First-principles data

AgAuTe4 (No. 13) was studied in MS2, where its formation energy equals -0.07 eV/atom.